First-principles data

Crystal  Space group  Theory  Result
cesium yttrium indium chloride (CsYIn2Cl6)  R3  HISS  directionally averaged hole effective mass (harmonic mean) 1.567 m₀; C11 18.25 GPa; C12 16.87 GPa; C13 9.04 GPa; C33 11.77 GPa; C44 4.39 GPa
KNaYScSe4  P2/m  rev-vdW-DF2  directionally averaged hole effective mass (harmonic mean) 0.397 m₀